Computed values

Ta5Ge (space group No. 65) | HSE06 hybrid DFT (remark: without LO-TO splitting) | ω_max(Γ) 206 cm⁻¹